{"compound": "Mg₅Pt₂", "space_group": "#15", "method": "r2SCAN", "a [Å]": 14.06, "unit-cell edge length b [Å]": 5.001, "unit-cell parameter c [Å]": 7.610, "density ρ [g cm⁻³]": 6.439, "mean distance to the closest neighbouring atom [Å]": 2.688, "β (conventional cell) [deg]": 99.39}